Simulation summary

Task: estimate the PBEsol result for LiAgTa$_{2}$O$_{6}$ (R32) (-1.5% (0001) biaxial strain).
Answer: V/N 11.2 A^3/atom

Q: What does PBE+D3(BJ) give for Zn4SSe3 (Pm) (remark: doubtful: it includes the strain energy of another functional's geometry)?
A: The configurational energy relative to the ordered Cm structure containing 42% unlike pairs is 2.057 meV/atom.